Computed values

Ge2 Mg1 P4 Zn1 in I-4, tetragonal by optPBE-vdW → mean atomic volume 21.8 A^3/atom
Ba2 Bi1 In1 O6 in Fm-3m, cubic by PBEsol → calculated bandgap energy 0.00 eV
PdAu2In in I-4m2 by PBEsol (remark: without LO-TO splitting) → ω_max(Γ) 159 1/cm
Ag1 Au1 Sc1 in I4mm, tetragonal by PET-MAD-S 1.6 (machine-learned potential) → mean atomic volume 18.5 A^3/atom
orthorhombic NiGe in Pnma, orthorhombic, [001] axis strained uniaxially by -1% by HSE06 → N(E) within ~0.2 eV of EF 0.191 states/eV per atom, strain-induced change in total energy 0.509 meV/atom, longitudinal stress in uniaxial tension (+) or compression (−) -1.226 GPa
Al2 Ba1 O6 Pb1 in R-3, rhombohedral by r²SCAN+rVV10 → electron effective mass m* 0.49 m_0
Li2ScBS4 in I-4 by PBEsol → E_form -1.17 eV per atom
Ga1 Ge1 K1 S3 Se1 in P1, triclinic by optB88-vdW → mean atomic volume 26.8 A^3/atom